Simulation summary

| Crystal | Space group | System | Theory | Result |
|---|---|---|---|---|
| trigonal SnAuAg₂ | P3m1, #156 | at the lattice parameters of Ag₂CuSn | LAK | DOS within ~0.2 eV of E_F 0.333 states/eV per atom |
| MnFePd3Ni3 | C2/m | - | r2SCAN | incompressibility 184 GPa |